DFT results

Formula, Space group, Case, Method, dNN(P–Cd) at q = +1 [Å], dNN(P–Te) at q = 0 [Å], dNN(P–Cd) at q = -1 [Å]
Mg3CdTe4, P-43m, "interstitial P, an ordered alloy", DD-RSH-CAM, 2.51, 2.40, 2.50